Computed values

Calculations on Pt$_{2}$Ga$_{2}$Al (P-3m1, trigonal) (temperature: 1600) with PET-MAD yield a difference between the largest and the smallest expansion along the cell's axes, from 300 K to 1600 K, in dynamics under a universal potential of 1.2 10⁻⁶/K. With PET-MAD, we obtain for TaMoC (C2/m, monoclinic) (temperature: 1600) a difference between the largest and the smallest expansion along the cell's axes, from 300 K to 1600 K, in dynamics under a universal potential of 2.6 10⁻⁶/K.